DFT results

formula & space group & system & functional & average volume per atom [Å3/atom] \\
\hline
Mo2IrSi3 & P4/mmm & +1% biaxial strain in the (110) plane & vdW-DF-cx & 13.8 \\
monoclinic Ag$_4$TiTe$_3$S & #8 & - & PBEsol & 26.1 \\
monoclinic calcium yttrium selenide (Ca$_2$YSe$_3$) & #12 & - & r2SCAN & 25.1 \\
monoclinic CaCdBi$_2$S$_4$Br$_2$ & #12 & - & PBEsol & 25.4 \\